Calculated properties

H:Si0.5Ge0.5(100)-(2×1) with both atoms of every dimer singly H-terminated, N atom (in C9H17N2Zr; bonded to 2 C and Zr; one of 2 alike) of the adsorbed product of the step Si-H* + ZrCp(NMe2)3 → Si-Zr(C5H5)(NMe2)2* + HNMe2, adsorbed at a surface density of 0.82 × 10¹⁴ per cm²
functional: HSE06 ΔSCF on r2SCAN+rVV10 geometries
remark: not checked against measurements; one random arrangement of the alloy; the product may have lower forms
shift in N 1s binding energy from N bonded to 2 C and Zr in gas-phase ZrCp(NMe2)3 (mean over 3 atoms): -0.16 eV

pristine monoclinic HfO2(001), N atom (bonded to 3 Si) of intact adsorbed trisilylamine, adsorbed at a surface density of 0.95 × 10¹⁴ per cm²
functional: PBEsol ΔSCF on r2SCAN+rVV10 geometries
remark: not checked against measurements; the surface is metastable, as it has a lower form; at best metastable, as a reacted form is lower; a bond of the surface opens
shift in N 1s core ionisation energy relative to nitrogen attached to 3 Si in SiH3(NSi2H6) gas: -0.57 eV

NH2/NH-terminated β-Si3N4(0001) with 6.0 NH2 nm⁻² and 6.0 NH nm⁻², N atom (in C4H12N2Si; bonded to 2 C and Si; N-C 1.38 to 1.45 Å, N-Si 1.75 Å) of the adsorbed product of the step N-SiH(NMe2)2* + H → N-SiH(NMe2)(NMeCH2)* + H2 (earlier: SiH(NMe2)3 binds at N-H and loses NMe2 as HNMe2), adsorbed at a surface density of 0.67 × 10¹⁴ per cm²
functional: HSE06 ΔSCF on r2SCAN+rVV10 geometries
remark: not checked against measurements; the product may have lower forms
N 1s core-level shift (CLS) referenced to N with 2 C and one Si as bonded neighbors in the free tris(dimethylamino)silane (3DMAS) molecule: -0.74 eV

pseudomorphic Al0.25Ga0.75N on GaN(0001), N atom (bonded to 4 Ga at 1.93 to 1.97 Å; 3.2 Å from the defect's centre; 6.1 Å into the GaN from the interface at the N face (000-1) of GaN) at an N vacancy (charge +1; 6.2 Å into the GaN from the interface at the N face (000-1) of GaN) in a stack
functional: r2SCAN ΔSCF on HSE06 geometries
remark: atoms' shifts narrowly missed their lab check; one small model of the interface; the alloy is an ordered stand-in
N 1s CLS vs. the same atom with the defect absent: 0.38 eV